When a platinum interstitial in zinc-blende gallium arsenide (F4̄3m, no. 216) is calculated with DD-RSH-CAM (remark: this charge state isn't settled), the nearest-neighbour distance d_NN of Pt (neighbour: As), charge +2 is 2.45 Å.